Simulation summary

a-InGaZnO4 cooled at a rate of 270 × 10¹² K/s, O atom (bonded to 3 In and 1 Zn; 3.74 Å from the defect) at interstitial H (charge -1; as a hydroxyl; nearest metals In at 2.7 Å, In at 2.8 Å, Ga at 3.2 Å, In at 3.5 Å and Zn at 3.5 Å)
functional: HSE06 on r2SCAN geometries
remark: such values missed their lab check; a learned potential made the glass; it may ionize in a larger cell; metals trap two of the electrons, and in HSE06 such forms are almost never as stable as charge +1
quadrupole coupling C_Q of ¹⁷O: 3.37 MHz